Simulation summary

compound, symmetry, case, functional, remark, result
intermetallic Ba2SrPd, Immm, "Cd incorporated on the Pd sublattice, 20% Cd doping", r2SCAN+SOC, -, density of states within about 0.4 eV of the Fermi level 0.915 states/eV per atom
AgNaN2O4, Fdd2, "(010) facet, 8.3-Å-thick slab", r²SCAN, -, mean distance to the nearest neighbour 1.508 Å; distance between the film's outermost nuclei 7.540 Å; shortest distance between two atoms 1.241 Å
Hf3RhCo2, P4/mmm, "neutral Co-on-Hf antisite (8-fold site), 24-atom cell, from the pure elements", PET-OMat-S (machine-learned potential), -, defect formation energy 1.50 eV
ScBi3Se4TeS, Cm, -, r2SCAN+rVV10, -, volume 28.5 Å³/atom
ordered Sc0.25In0.25Ga0.5N, C2/m, -, r²SCAN, -, computed widest gap near the Fermi level 2.005 eV; computed gap between filled and empty levels 2.005 eV
barium nickel oxide (Ba3NiO4), R-3c, -, r²SCAN, -, largest spin moment on one atom 1.304 μB
Mg2NbIn, P4/mmm, "Zn substituting for In, 1 in 8", r²SCAN, -, density of states within about 0.4 eV of the Fermi level 0.375 states/eV per atom
intermetallic SrPdZnGa, R3m, "neutral Pd antisite on the Ga site, supercell of 32 atoms", r2SCAN+SOC, -, density of states within about 0.4 eV of the Fermi level 0.436 states/eV per atom
Y3Si4, Cmcm, "Ge substituting for Si (next to 2 Si), 1 in 16", GGA-PBEsol, -, density of states within about 0.4 eV of the Fermi level 0.385 states/eV per atom
tin phosphide (Sn3P4), R-3m, "(11-20) facet, 10.2-Å-thick slab", HISS, doubtful, electron affinity 4.64 eV
yttrium gallium fluoride (YGaF6), Fm-3m, -, SevenNet-l3i5 (machine-learned potential), without LO-TO splitting, top optical phonon 635 cm-1
CrAl, P4/nmm, "(101) surface, 10.6 Å film", HSE, -, computed band gap 0.00 eV